Simulation summary

1. HoRuSi2 (P21/m): r2SCAN (remark: 4f moments left out) net magnetic moment 0.00 μB/atom
2. La2ZnO4 (Pnma): r2SCAN+rVV10 net magnetic moment 0.00 μB/atom
3. GaSi64 (P-43m): r2SCAN net magnetic moment 0.00 μB/atom
4. Ti6GeN (R-3m): r2SCAN net magnetic moment 0.00 μB/atom
5. CuTi16Sn3O40 (P1): HSEsol (remark: the magnetic order is undecided) net magnetic moment 0.05 μB/atom
6. Rb3PdNb4(PO4)8 (P1): HSE06 (remark: the magnetic order is undecided) net magnetic moment 0.02 μB/atom
7. Li12AuPa3Se16 (C2): r2SCANh net magnetic moment 0.00 μB/atom
8. LaBi17Sc6O36 (P1): r2SCANh net magnetic moment 0.00 μB/atom
9. Ag4Cd (I4/m): r2SCAN+rVV10 net magnetic moment 0.00 μB/atom
10. Rb2SiTe5 (I4/mcm): r2SCAN+rVV10 net magnetic moment 0.00 μB/atom
11. Sc3TaN4 (R-3m): r2SCAN net magnetic moment 0.00 μB/atom
12. Pb2SiSe4 (P21/c): r2SCAN+rVV10 net magnetic moment 0.00 μB/atom
13. Ba5In4Bi5 (P4nc): r2SCAN+rVV10 net magnetic moment 0.00 μB/atom
14. Fe6AlGe (P4/mmm): r2SCAN net magnetic moment 1.88 μB/atom
15. galena (PbS) (Fm-3m): HSE06+D3 net magnetic moment 0.00 μB/atom
16. PtSc7Mo12O48 (P1): r2SCAN (remark: the magnetic order is undecided) net magnetic moment 0.01 μB/atom
17. ZrGe2O6 (P-31m): r2SCAN net magnetic moment 0.00 μB/atom
18. CeTh3O8 (R-3m): HSE06 net magnetic moment 0.00 μB/atom
19. epsilon-Fe3C: r2SCAN net magnetic moment 1.75 μB/atom; vs observed: Fe3C (cementite, Pnma): saturation moment per atom = 1.2 μB (291 K, average per Fe atom at 18 C)
20. Ba2Cu6As3 (C2/m): r2SCAN net magnetic moment 0.00 μB/atom
21. ErCu4P2 (P42/mnm): r2SCAN (remark: 4f moments left out) net magnetic moment 0.00 μB/atom
22. ZrNi4Ir (F-43m): r2SCAN net magnetic moment 0.28 μB/atom
23. Al8Sn (I4/mmm): r2SCAN net magnetic moment 0.00 μB/atom
24. GdSi2 (I41/amd): r2SCAN net magnetic moment 0.00 μB/atom